Computed values

Q: What does ωB97M-V/SMD//B3LYP-D4 give for the aqueous cleavage of the Si-O bond of Si(OH)2-O in the ring Si(OH)2O(Si(OH)2O) (a cluster model of strained SiO2) by H3PO4 (3 further explicit waters, etchant at 1 mol/L, associative path) (remark: this method missed its lab check)?
A: The E_elec(RC) rel. to isolated reactants is -56.6 kJ/mol, the electronic energy of the first intermediate (adduct) relative to the separated reactants is -68.8 kJ/mol, the electronic energy of TS2 (H transfer) relative to the separated reactants is -57.7 kJ/mol, the INT2 (adduct) electronic energy relative to infinitely separated reactants is -68.7 kJ/mol, the electronic energy of the third transition state relative to the separated reactants (Si-O breaks and 3 H transfers) is -50.3 kJ/mol and the E_elec(PC) rel. to isolated reactants is -146.4 kJ/mol.